Simulation summary

PET-OMAD-S (machine-learned potential) gives Ru₄Y₂BCP₂ (#12) a G_VRH of 75.53 GPa, an E_Hill of 200.4 GPa, a Γ-point frequency of the computational cell's topmost phonon branch of 870.1 1/cm, an energy of mixing ΔE_mix (reference states: YRu₂CP and YRu₂BP, both in space group Cmcm) of -0.604 meV/atom, a Hill-averaged Poisson ratio of 0.326 and a polycrystalline longitudinal sound velocity of 6.181 km s⁻¹.
mBEEF predicts that a (101) slab of Mg-Au-Ag compound Mg₃AuAg₂ (#123) (9.3 Å film) has a DOS near E_F (about ±0.2 eV) of 0.353 states/eV per atom.
MACE-MPA-0 (machine-learned potential) gives a Li_Pd center in MnP-type PdSi (#62) (1 in 16) a ΔE_sub of 1.0 eV.
HISS+SOC predicts that a (100) slab of niobium nitride Nb₄N₅ (#87) (13.7 Å film) has a computed band gap of 0.0 eV.
r²SCAN predicts that a V_Al× center (3-fold site) in Ni-Ag-Al compound NiAg₂Al₃ (#187) (24-atom cell, from the pure elements) has a formation enthalpy of 1.6 eV.
LDA predicts that a (101̄0) slab of Sc-Ru-Ga compound Sc₆RuGa₂ (#189) (6.6 Å film) has a DOS near E_F (about ±0.2 eV) of 1.522 states/eV per atom.
r²SCAN gives Al substituting for Li in ilmenite-type LiNbO3 (R-3) (1 in 8) a net spin magnetic moment per cell of 2 Bohr magnetons and a maximum spin magnetic moment on a single atom of 0.173 Bohr magnetons.
r²SCAN gives Zn₂Si₂As₃Sb (#5) a computed maximum bandgap in the neighbourhood of the Fermi energy of 1.007 eV and a computed E_gap (HOMO-LUMO) of 1.007 eV.
MS-B86bl gives the La-Pt-Cu-Al compound La₂PtCu₃Al₄ (#21) a DOS near E_F (about ±0.4 eV) of 0.640 states/eV per atom.
GGA-PBEsol predicts that a Sn_Ga center in Sc-Zr-Ga compound Sc₂ZrGa₂ (#127) (1 in 12) has a ΔE_sub of -0.1 eV.
PET-OMat-S (machine-learned potential) gives GaZr₄PN₂ (#187) a G_VRH of 88.73 GPa, an E_Hill of 220.9 GPa, an elastic modulus C11 of 242.0 GPa, an elastic modulus C12 of 80.79 GPa, an elastic modulus C13 of 101.3 GPa and an elastic modulus C33 of 247.9 GPa.
PET-OMAD-S (machine-learned potential) gives a V_Cd× center in Zn₂CdSe₂Te (#156) (24-atom cell, from the pure elements) a formation enthalpy of 2.6 eV.
r²SCAN gives a V_Rb× center (site 1 of 2) in rubidium molybdenum arsenide Rb₂Mo₃As₃ (#187) (32-atom cell) a DOS near E_F (about ±0.4 eV) of 0.573 states/eV per atom.
N12 predicts that a (010) slab of Mg-V-Rh compound Mg₅VRh₆ (#65) (12.9 Å film) has a work function φ of 3.7 eV.
rMS-RPBEl predicts that a C_Ge× center (site 1 of 4) in Ge₂Si₃C₂ (#8) (42-atom cell, from the pure elements) (remark: doubtful: it includes the strain energy of another functional's geometry) has a formation enthalpy of -1.5 eV.
GGA-PBEsol predicts that the Fe-Pt-Ni compound FePt₂Ni₈ (#12) has a DOS near E_F (about ±0.4 eV) of 1.229 states/eV per atom, a spin polarisation near the Fermi level of -47.24 %, a G_VRH of 98.91 GPa, an E_Hill of 260.2 GPa, a maximum spin magnetic moment on a single atom of 2.859 Bohr magnetons and a Hill-averaged Poisson ratio of 0.316.
GGA-PBEsol gives a Zr_V center in A15 IrV₃ (#223) (1 in 24) a DOS near E_F (about ±0.4 eV) of 0.822 states/eV per atom.
GGA-PBEsol gives the tantalum niobium carbide TaNbC₂ (#160) (remark: without LO-TO splitting) an ω_max(Γ) of 703 1/cm.
GGA-PBEsol gives the Ni-Cu-Zn compound Ni₄Cu₃Zn (#139) (remark: without LO-TO splitting) an ω_max(Γ) of 273 1/cm.
GGA-PBEsol predicts that a (100) slab of lithium gold sulfide LiAuS₂ (#12) (6.7 Å film) has a computed band gap of 0.8 eV.
GGA-PBEsol predicts that a Gd_La center in La-Pd-Cu-Al compound La₃Pd₂CuAl₃ (#157) (1 in 9) has a DOS near E_F (about ±0.4 eV) of 0.562 states/eV per atom, a spin polarisation near the Fermi level of -1.96 %, a net spin magnetic moment per cell of 7.062 Bohr magnetons and a maximum spin magnetic moment on a single atom of 7.001 Bohr magnetons.
HSE06 gives a (100) slab of Ba-Sr-Mg compound Ba₃Sr₃Mg₂ (#71) (8.9 Å film) a work function φ of 2.5 eV.
r²SCAN predicts that a (112̄0) slab of ZnCd₃S₃Te (#156) (10.3 Å film) has an EA of 3.9 eV.
HSE06 predicts that β-Cu₂BaS₂ has a computed E_gap (HOMO-LUMO) of 1.469 eV.
WC predicts that a (110)-oriented slab of La-Y-Ru-Cu compound LaYRuCu (about 7 Å thick) has a work function φ of 3.2 eV.
MS1 predicts that a neutral Ir vacancy in Fr4IrO4 (C2/m) (36-atom cell) (remark: not the ground state; doubtful: the moment doesn't fit the electron count, so bands are partly filled on this k-mesh) has a net spin magnetic moment per cell of 8.591 Bohr magnetons and a maximum spin magnetic moment on a single atom of 1.190 Bohr magnetons.
GGA-PBEsol predicts that an Ag_In center in Mg-Pt-In compound Mg₆PtIn₂ (#157) (1 in 12) has a ΔE_sub of 0.0 eV.
LDA gives a (010) slab of hafnium titanium molybdenum nitride Hf₂TiMoN₂ (#38) (14.9 Å film) a DOS near E_F (about ±0.2 eV) of 0.676 states/eV per atom.
r²SCAN predicts that Al substituting for Ga in ZrCu2Ga (Fm-3m) (1 in 8) has a DOS near E_F (about ±0.4 eV) of 0.285 states/eV per atom.
r²SCAN+rVV10 gives Mn substituting for Ta in D022 TaAl3 (I4/mmm) (11.1% Mn) a DOS near E_F (about ±0.4 eV) of 0.184 states/eV per atom, a spin polarisation near the Fermi level of -0.53 %, a net spin magnetic moment per cell of 2.435 Bohr magnetons and a maximum spin magnetic moment on a single atom of 2.973 Bohr magnetons.
PET-OMat-S+D3(BJ) (machine-learned potential) predicts that Mo₃WSe₄Te₄ (#8) has a G_VRH of 38.46 GPa, an E_Hill of 93.55 GPa and a Hill-averaged Poisson ratio of 0.216.
HISS+SOC gives a (112̄0) slab of K₆O₂Se (#162) (13.8 Å film) a VBM depth below vacuum of 3.1 eV.